DFT results

interstitial H in a stack of amorphous SiO2 between Mo(110) electrodes with 1.8 more O per nm², 4.9 Å from the electrode's outer plane at interface 1, in the amorphous SiO2, 8.9×10¹³ per cm² | HSE (remark: one site in one model) | number of Bader electrons that the electrode gains from the defect: -0.25 | length of the H atom's shortest bond, to O: 0.960 Å | Bader charge of the H atom: 0.65 e
TiN(001)/m-HfO2(010)/TiN(001) stack with 7.5 excess O nm⁻² and an interstitial F, 0.6 Å from the electrode's outer plane at interface 1, 9.4×10¹³ per cm² | r²SCAN (remark: one site in one model) | number of Bader electrons that the electrode gains from the defect: -0.91 | length of the F atom's shortest bond, to Ti: 2.04 Å | Bader charge of the F atom: -0.80 e